Within r2SCAN+rVV10, the reaction O-Ta(NtBu)(NEtMe)2* + H2O → O-Ta(NtBu)(NEtMe)(OH)* + HNEtMe (co-reactant's ligand exchange; following O-H* + Ta(NtBu)(NEtMe)3 → O-Ta(NtBu)(NEtMe)2* + HNEtMe; the grafted Ta is bonded to one O of the surface) on α-cristobalite SiO2(101) with a single-silanol density of 4.9 nm⁻² (calculated in a cell of 1.63 square nanometers) (remark: the reference surface relaxed to a lower form) is found to have a saddle-point distance R(Ta···O) of the bond formed in the reaction of 2.40 Å, a saddle-point distance R(H···O) of the bond formed in the reaction of 1.55 Å, a saddle-point distance R(H···N) of the bond formed in the reaction of 1.47 Å, a transition-state O-H bond length, shorter of the two bonds broken of 1.01 Å, an interatomic O-H distance at the TS for the longer of two bonds that break of 1.10 Å and a saddle-point distance R(Ta···N) of the bond broken in the reaction of 2.10 Å.